Calculated properties

When CH3NHCCH2(a) → CH2CNHCH2(a) + H(a) on the Ni(111) facet is calculated with r²SCAN+rVV10//rev-vdW-DF2 (remark: the same calculation in rev-vdW-DF2 missed its lab check), the reaction barrier measured from the adsorbed reactant is 0.86 eV. We ran harmonic transition-state theory on rev-vdW-DF2 on the surface reaction HCOOH(ads) + Cl(ads) → HCOO(ads) + HCl(ads) on Ir(111) (remark: this method missed its lab check on barriers; a lower minimum than the products' lies just after the saddle) and found that its log10 kb (s⁻¹ per site, unit coverages) at 300 °C is 13.1. We ran r²SCAN+rVV10 on Si-doped 180° (010) domain wall (Si on the Hf site) in the polar orthorhombic Pca2_1 phase of HfO2 (defect of charge 0 at (0, 0, 0) in paraelectric parent coordinates, one per 53 Å² of Pbca-like wall, tetragonal pattern inverted, polar layers unshifted) (remark: not checked against measurements) and found that its binding energy between defect and domain wall, Eb > 0 for attraction is 0.010 eV and its magnitude of the defect energy difference between the two domains is 0.000 eV. We ran ωB97X-D3(BJ) on gaseous CF3CF=CHF⁻ (doublet, anion of: (Z)-1,2,3,3,3-pentafluoropropene) (remark: the ion is twisted about the double bond; the ion is at best metastable) and found that its shortest C–F bond is 1.358 angstrom, its largest carbon–fluorine bond length is 1.422 angstrom, its C–H bond length is 1.085 angstrom, its shortest carbon–carbon bond length is 1.393 angstrom and its greatest internuclear distance between two C atoms bonded to each other is 1.462 angstrom. We ran HSE06 on Zn at an interstitial site in ceria (CeO2) and found that its d_min(Zn–O), q = +2 is 2.04 angstrom and its d_min(Zn–O), q = +1 is 2.04 angstrom. We ran LDA on r²SCAN+rVV10 geometries on a slab of Pca2_1 HfO2(001) in contact on both sides with the Si face of short-circuited WSi2(001) electrodes (8 cation planes thick, tetragonal WSi2 strained to fit the film, abrupt single-domain model, polarization counted from cubic fluorite) (remark: the same calculation in HSE06 missed its lab check) and found that its electron barrier height for polarization directed away from the interface is 1.54 eV, its n-type Schottky barrier with polarisation pointing towards the interface is 2.14 eV, its Φp (P pointing away from the interface) is 2.82 eV and its depth of the valence-band maximum below the electrode Fermi level (P toward the interface) is 2.22 eV. When the β polymorph of Ga2O3 (C2/m) with 6.3×10²⁰ chlorine atoms per cm³ in place of 1.11% of its oxygen atoms (periodic array of neutral dopants, site beside 3 Ga (1 of them tetrahedral), at the undoped r2SCAN lattice, no spin-orbit coupling) is calculated with LAK on r²SCAN geometries (remark: the same calculation in HSE06 missed its lab check), the Burstein–Moss shift ΔEBM (undoped host, rigid bands, same electron concentration) is 0.828 eV, the electron optical mass (pristine host, rigid-band model, same carrier concentration) is 0.393 mₑ and the unscreened plasmon energy of the undoped host at matched electron density in the rigid-band approximation (RBA) is 1.49 eV. When a Zn atom (bonded to 4 O; 2.50 Å from the defect) at interstitial H (charge +1; as a hydroxyl; nearest metals Zn at 2.4 Å, In at 2.5 Å, Zn at 2.5 Å, In at 2.6 Å and In at 2.6 Å) in amorphous In-Ga-Zn-O (In:Ga:Zn = 4:2:3) is calculated with r2SCAN (remark: such values missed their lab check; a learned potential made the glass), the C_Q(⁶⁷Zn) is 16.5 MHz and the quadrupolar asymmetry is 0.26. When dissociative electron ionisation of an isolated InCl2(PH3) molecule into InCl(PH3)⁺, atomic chlorine and 2 outgoing electrons is calculated with ωB97M-V//ωB97X-D3(BJ) (remark: not checked against measurements), the reaction threshold energy from thermochemistry at 0 K is 10.43 eV. We ran r²SCAN+rVV10 on the reaction O(g) → O(surface) on O/Cu(100) with 1.0 O atoms nm⁻² adsorbed on the originally clean surface (1.01 nm² surface cell) (remark: this method missed its lab check) and found that its mean reaction energy between zero coverage and this coverage is -5.14 eV. We ran r2SCAN on wurtzite Al0.67Sc0.33N with 4.17% Mg on the cation sublattice and 4.17% O on the anion sublattice (unstressed, disorder represented by a single Al30Sc16Mg2N46O2 quasirandom cell) and found that its √(C33^D/ρ) is 8.65 km s⁻¹. We ran ωB97M(2)//PBE0-D3(BJ) on the gas-phase reaction Hf(NEtMe)(OMe)3 → Hf(OMe)3 + NEtMe (remark: not checked against measurements) and found that its enthalpy of bond dissociation at 298 K is 378.7 kJ mol⁻¹. We ran r²SCAN+rVV10 on a C atom (bonded to O and W, and to Si of the surface) of intact adsorbed W(CO)6 on clean NiSi(010) surface (indexed in Pnma with b as the shortest axis) (coverage = 0.89/nm2) (remark: the thin slab distorts; the surface is metastable, as it has a lower form; a bond of the surface opens) and found that its r(C-O) is 1.30 angstrom, its r(C-W) is 2.17 angstrom, its distance from adsorbate C to the bonded surface Si atom is 1.85 angstrom and its height above the topmost non-hydrogen atom of the adsorbate-free surface is 1.5 angstrom. When N occupying an interstitial site at the coincidence boundary between Al3Sc(111) and Ti-terminated TiN(111) (areal solute density 1/0.87 nm⁻², commensurate 1:4 surface cells, θ = 0°, ε(TiN) = -3.4%, -3.4%) is calculated with PBEsol (remark: the same calculation in r2SCAN missed its lab check; an idealized interface, with no sites tried inside the TiN; the conductor would break within itself first), the solute-induced change in the work of separation per solute atom in the Rice-Wang model, solute on the TiN side after fracture (negative = embrittling) is -0.79 eV. We ran PBEsol ΔSCF on r²SCAN geometries on a Re-for-Sn substitution in rutile tin dioxide (charge +3, atom: Sn with 6 O at 2.02 to 2.23 Å, 3.2 Å from the defect) (remark: such values missed their lab check, which had only other elements; less sure, as charge may have moved towards the hole) and found that its Sn 3d core-level shift (CLS) referenced to the ideal bulk crystal is 1.30 eV. We ran HSE06-D3(BJ)//r²SCAN+rVV10 on the reaction Cu* + 2 Cl* + CH3CN(g) → Cu vacancy + CuCl2(CH3CN)(g) at a top Cu atom (originally bonded to 4 Cl) on CuCl2(001) (1.67 nm² surface cell) (remark: not checked against measurements; a lower magnetic state may exist; its electronic state is in doubt) and found that its overall reaction energy, normalized per atom removed is 2.73 eV. We ran RPBE ΔSCF on r²SCAN+rVV10 geometries on a surface W atom (bonded to 10 W, and to N of the adsorbate; 0.1 Å above the adsorbate-free surface's top heavy atom; one of 2 alike) beside intact adsorbed 1,2,4-triazole on bare W(110) slab (coverage = 0.88/nm2) (remark: its lab check passed, but had no case like this) and found that its W 4f7/2 core-level binding energy relative to EF (calibrated against one experimental peak) is 31.32 eV and its W 4f7/2 chemical shift referenced to the substrate's own W 4f7/2 line is -0.07 eV. We ran r2SCAN on TaN (tantalum nitride) (P-6m2, #187) (remark: not checked against measurements) and found that its bulk ballistic G/A along [1-210] (T = 300 K) is 0.0358 ×10¹⁵ S/m². We ran RPBE//rev-vdW-DF2 on SiCl2I2(ads) → SiClI2(ads) + Cl(ads) on Si-terminated IrSi(011) (axes b < a < c) (remark: not checked against measurements) and found that its reaction energy for separately adsorbed reactants and products is -1.65 eV. When the reaction Al(MeCp)I* → Al(MeCp)* + I* on Al/Sc-terminated Al3Sc(111) is calculated with harmonic transition-state theory on optB88-vdW//rev-vdW-DF2 (remark: the same calculation in rev-vdW-DF2 missed its lab check on barriers; an adsorbate has partly split), the log10 k_fwd (s⁻¹) at 200 °C is 11.9, the log10 k_fwd (s⁻¹) at 300 °C is 12.0 and the log10 k_fwd (s⁻¹) at 400 °C is 12.1. We ran DD-PBE0 on N on O's site in amorphous In-Ga-Zn oxide (In:Ga:Zn = 1:1:2) (at an O site originally bonded to Ga at 1.88 Å, Zn at 2.02 Å, Zn at 2.07 Å, Zn at 2.08 Å) (remark: a learned potential made the glass; not checked against measurements, and a related check on crystals missed; a single hole may be bound too weakly; one site in one model; may include the glass's own relaxation; includes a lasting rearrangement of the glass) and found that its effective Hubbard correlation energy U of the defect is -0.02 eV. We ran collision-limit rate theory on r²SCAN-D4//ωB97X-D3(BJ) on the gas-phase proton-transfer reaction HfF4 + N2H4 → Hf(NH2NH)F3 + HF (remark: the same calculation in ωB97M-V missed its lab check on rates; no saddle was found, and the real rate may be far lower; a second search found a slower path, over a saddle) and found that its log10 k∞ at 100 °C (upper limit, k∞ in cm³ molecule⁻¹ s⁻¹) is -18.6, its log10 k∞ at 200 °C (upper limit, k∞ in cm³ molecule⁻¹ s⁻¹) is -16.7, its log10 k∞ at 300 °C (upper limit, k∞ in cm³ molecule⁻¹ s⁻¹) is -15.4 and its log10 k∞ at 400 °C (upper limit, k∞ in cm³ molecule⁻¹ s⁻¹) is -14.4. We ran r²SCAN+rVV10 on the band of the scissor of AsH2 bonded to Si (one mode per cell) at the reacting site after the step AsH3(g) → AsH2* + H* (at two bonded surface atoms (bare Si and bare Si)) on H-terminated Si(110) (apart from the reaction site) (cell area 1.3 nm²) (remark: the product may have lower forms) and found that its harmonic vibrational wavenumber ν̃ is 972 cm^-1 and its harmonic wavenumber after deuteration (H → D) is 692 cm^-1. When MoO2Cl2 adsorbed on a full inhibitor layer of hexamethyldisilazane (bound by SiMe3(NHSiMe3) + H* → SiC3H9* + SiC3H11N; 2.7 per nm²) on amorphous Al2O3 with 7.2 OH per nm² (1.11 nm² cell) is calculated with transition-state theory on r²SCAN+rVV10 (remark: not checked against measurements; one patch of a glass that a learned potential made; the slab has a lower form; with estimated vibrations), the log10 of the first-order rate constant for molecular desorption in s⁻¹ at 250 °C is 12.8.